Within HSE06 on r2SCAN geometries, an In atom (bonded to 5 O; 3.54 Å from the defect) at interstitial H (charge +1; as a hydroxyl; nearest metals Zn at 2.4 Å, In at 2.5 Å, Zn at 2.8 Å, Zn at 2.9 Å and Ga at 3.2 Å) in amorphous InGaZnO4 of low density (4.75 g/cm³) (remark: such values missed their lab check, which had only other elements; a learned potential made the glass; includes a lasting rearrangement of the glass) is found to have a ¹¹⁵In NQCC (C_Q) of -90 MHz.